monoclinic As3SbSe6 (space group P21/m) by r2SCAN+rVV10 -> mean atomic volume 25.7 Å³ per atom